Simulation summary

Calculations on the 60° 1/2⟨110⟩ dislocation in Au (gold) in Fm-3m (Burgers vector 1/2⟨110⟩, line along ⟨110⟩, glide plane (111), dipole array with cores 22 Å apart) with PBEsol (remark: not checked against measurements; the shear moduli aren't converged; includes a splitting whose width the cell sets) yield a dislocation core energy per unit length (core radius r_c = b) of 0.062 eV/Å.